DFT results

- TaN (P$\bar{6}$m2), (10$\bar{1}$0) cleavage through a layer of substitutional Si on Ta sites, WC-type structure, 2.95 Si per nm² or 1 per 4 primitive cells of the plane, neutral cell, cut between atomic planes 1.70 Å apart, with N outermost on one side and Ta on the other, with Si in the crystal before cleaving: r2SCAN meta-GGA (remark: r2SCAN probably overstates the clean faces' magnetism) Bader charge of Si 1.00 e, shortest Si-N distance 2.291 Å, expansion normal to the sheet -0.05 Å
- bare Si0.5Ge0.5(100), with buckled dimers (p(2×2)), surface Si atom (bonded to 3 Ge, and to F of the adsorbate; 0.5 Å below the adsorbate-free surface's top heavy atom) beside reacted SiF4 (split into F3Si (on Ge) and F (on Si)), coverage 0.82 per nm²: r2SCAN on r2SCAN+rVV10 geometries (remark: one random arrangement of the alloy; other products may be lower) Bader charge of Si (ground state) 1.12 e, Bader charge of Si (with the core hole, counting its charge) 0.43 e
- 4H-SiC (P6$_{3}$mc), chlorine-beryllium pair ($\mathrm{Cl_{C}}$–$\mathrm{Be_{Si}}$), 4H polytype, charge -1, on the Si site with 4 C at 1.88 to 1.89 Å and the C site with 4 Si at 1.88 to 1.90 Å, atom: Si with 3 C at 1.85 Å and 3 Si at 2.47 to 2.49 Å, 2.6 Å from the defect: r2SCAN meta-GGA Bader charge of Si (ground state) 1.90 e, change in the Bader charge of Si (from the perfect crystal) -0.84 e
- bare (0001)-oriented β-Si$_{3}$N$_{4}$ surface, surface Si atom (bonded to 3 N, and to Xe of the adsorbate; 0.4 Å below the adsorbate-free surface's top heavy atom) beside reacted XeF2 (split into Xe (on Si) and 2 × F (on Si)), coverage 0.67 per nm²: r2SCAN on r2SCAN+rVV10 geometries (remark: the surface is metastable, as it has a lower form; other products may be lower; less sure, as electrons probably drifted into a level that the hole pulls down) Bader charge of Si (with the core hole, counting its charge) 2.64 e
- bare C54-TiSi2(001), Si atom (bonded to 4 O, and to Si of the surface) of intact adsorbed Si(OEt)4, coverage 0.64 per nm²: r2SCAN on r2SCAN+rVV10 geometries (remark: the thin slab distorts; the surface is metastable, as it has a lower form) Bader charge of Si (ground state) 2.38 e, Bader charge of Si (with the core hole, counting its charge) 2.07 e, adsorbate's gain of Bader electrons with the core hole (which overstates the charge transfer) 0.94
- bare Cu(100) surface, Si atom (in SiH2; bonded to 2 H, and to 4 Cu of the surface) of reacted SiH2I2 (split into SiH2 (on Cu) and 2 × I (on Cu)), coverage 0.99 per nm²: r2SCAN on r2SCAN+rVV10 geometries (remark: other products may be lower) Bader charge of Si (ground state) 1.23 e, Bader charge of Si (with the core hole, counting its charge) 0.25 e, adsorbate's gain of Bader electrons with the core hole (which overstates the charge transfer) 1.37
- clean InP(110) slab, Si atom (in H2ISi; bonded to 2 H and I, and to P of the surface) of reacted SiH2I2 (split into H2ISi (on In and P) and I (on In)), coverage 0.68 per nm²: r2SCAN on r2SCAN+rVV10 geometries (remark: other products may be lower) Bader charge of Si (ground state) 2.31 e, Bader charge of Si (with the core hole, counting its charge) 0.88 e, adsorbate's gain of Bader electrons with the core hole (which overstates the charge transfer) 1.07
- Si(100)-(2×1) with two H atoms per dimer, one at each end, surface Si atom (bonded to 3 Si, and to Cu of the adsorbate; 0.1 Å below the adsorbate-free surface's top heavy atom) beside the adsorbed product of the step Si-H* + Cu(hfac)2 → Si-Cu(hfac)* + Hhfac, coverage 0.85 per nm²: r2SCAN on r2SCAN+rVV10 geometries (remark: the product may have lower forms) Bader charge of Si (ground state) 0.01 e, Bader charge of Si (with the core hole, counting its charge) -1.07 e, local spin moment of Si (ground state) 0.19 μB, local spin moment of Si (with the core hole) 0.14 μB
- ScAl (Pm$\bar{3}$m), vacancy-mediated migration of silicon, on Al's site, paired with a vacancy of Al: r2SCAN meta-GGA Bader charge of Si (at the transition state) -2.02 e, magnetic moment of Si (at the transition state) 0 μB, relaxation volume (at the transition state) 4.8 Å³, shortest Si-Sc distance (at the transition state) 2.83 Å, shortest Si-Al distance (at the transition state) 3.41 Å
- zinc-blende GaP (F-43m), N on P's site next to Si on Ga's site, charge -1, atom: Si with 1 N at 1.72 Å, 2 P at 2.41 Å and 1 Ga at 2.48 Å, part of the defect: r2SCAN meta-GGA Bader charge of Si (ground state) 1.55 e
- α-Al$_{2}$O$_{3}$ (R$\bar{3}$c), silicon-magnesium pair ($\mathrm{Si_{Al}}$–$\mathrm{Mg_{Al}}$), charge 0, atom: Si with 6 O at 1.80 to 1.84 Å, part of the defect: r2SCAN meta-GGA Bader charge of Si (ground state) 3.21 e
- bare NiSi(010), in the setting Pnma, whose b is the shortest axis, Si atom (bonded to 3 H and N, and to 2 Ni of the surface) of intact adsorbed SiH3(NMe2), coverage 0.89 per nm²: r2SCAN on r2SCAN+rVV10 geometries (remark: the thin slab distorts; the surface is metastable, as it has a lower form) Bader charge of Si (ground state) 2.21 e, Bader charge of Si (with the core hole, counting its charge) 1.13 e, adsorbate's gain of Bader electrons with the core hole (which overstates the charge transfer) 1.04
- α-cristobalite SiO2(101) with 4.9 single silanols per nm², Si atom (in H2IO3Si; bonded to H, O and I, and to O of the surface) of the adsorbed product of the step O-SiH2I* + O3 → O-SiHI(OOOH)* (earlier: SiH2I2 binds at O-H and loses I as HI), coverage 0.61 per nm²: r2SCAN on r2SCAN+rVV10 geometries (remark: the product may have lower forms) Bader charge of Si (ground state) 2.83 e, Bader charge of Si (with the core hole, counting its charge) 2.24 e, adsorbate's gain of Bader electrons with the core hole (which overstates the charge transfer) 0.22
- hydroxylated m-HfO$_{2}$($\bar{1}$11) termination (per nm²: 2.3 terminal OH, 2.3 μ-OH, 2.3 H$_{2}$O), Si atom (bonded to 3 C and Cl) of intact adsorbed SiMe3Cl, coverage 0.76 per nm²: r2SCAN on r2SCAN+rVV10 geometries Bader charge of Si (ground state) 2.79 e, Bader charge of Si (with the core hole, counting its charge) 1.88 e, adsorbate's gain of Bader electrons with the core hole (which overstates the charge transfer) 0.09
- ZrC (Fm$\bar{3}$m), vacancy-mediated migration of silicon, on Zr's site, paired with a vacancy of Zr: r2SCAN meta-GGA Bader charge of Si (at the transition state) 2.71 e, magnetic moment of Si (at the transition state) 0 μB, relaxation volume (at the transition state) 6.3 Å³, shortest Si-C distance (at the transition state) 1.88 Å
- monoclinic HfO$_{2}$(010) sandwiched between Mo(110) electrodes with 5.6 additional O atoms/nm², added Si atom (bonded to 8 Mo at 2.47 to 3.05 Å; 0.4 Å into the electrode from the electrode's outer plane) at Si on Mo's site (0.4 Å into the electrode from the electrode's outer plane) in a stack: r2SCAN meta-GGA (remark: one small model of the interface; includes a wider rearrangement of the stack) Bader charge of Si (ground state) -0.44 e
- bare CoSi2(111), ending in a Si-Co-Si trilayer, surface Si atom (bonded to H, 3 Co and 3 Si, and to Si of the adsorbate; 0.1 Å below the adsorbate-free surface's top heavy atom) beside intact adsorbed SiH3, coverage 0.91 per nm²: r2SCAN on r2SCAN+rVV10 geometries Bader charge of Si (ground state) 0.85 e, Bader charge of Si (with the core hole, counting its charge) -0.20 e
- bixbyite-phase Y$_{2}$O$_{3}$(111) after hydroxylation, with 3.1 OH/nm² in bridging positions, Si atom (in C3H9Si; bonded to 3 C, and to O of the surface) of reacted SiMe3Cl (split into C3H9Si (on O) and Cl (on Y)), coverage 0.52 per nm²: r2SCAN on r2SCAN+rVV10 geometries (remark: other products may be lower) Bader charge of Si (ground state) 2.91 e, Bader charge of Si (with the core hole, counting its charge) 2.25 e, adsorbate's gain of Bader electrons with the core hole (which overstates the charge transfer) 0.26
- silicon interstitial in amorphous Zr$_{41}$Si$_{11}$N$_{48}$, relaxed from the largest voids, mean over sites: r2SCAN meta-GGA (remark: a learned potential made the glass) Bader charge of Si (at rest) 0.28 e, Bader volume of Si (at rest) 17.4 Å³, magnetic moment of Si (at rest) 0 μB, distance from Si to its nearest atom (at rest) 2.07 Å